Computed values

At the HSE06 on r²SCAN geometries level, an O atom (bonded to 1 Ga and 3 Zn; 3.74 Å from the defect) at interstitial H (charge +1; as a hydroxyl; nearest metals Ga at 2.3 Å, Zn at 2.4 Å, Zn at 2.5 Å, Ga at 2.7 Å and Ga at 2.8 Å) in amorphous GaZnO_x (Ga/Zn = 1/1) (remark: such values missed their lab check; a learned potential made the glass) shows an electric quadrupole coupling constant C_Q of the O-17 nucleus of 1.29 MHz. According to LAK on r²SCAN geometries, an O atom (bonded to 1 Ga and 2 Zn; 2.85 Å from the defect) at an O vacancy (charge 0; the missing O was bonded to 3 Ga; nearest metals Ga at 1.4 Å, Ga at 1.5 Å, Ga at 2.8 Å, Ga at 3.4 Å and Ga at 3.6 Å) in amorphous GaZnO_x (Ga/Zn = 2/1) (remark: such values missed their lab check; a learned potential made the glass; includes a lasting rearrangement of the glass; the sign means little, as η is near 1) has an electric quadrupole coupling constant C_Q of the O-17 nucleus of -3.51 MHz.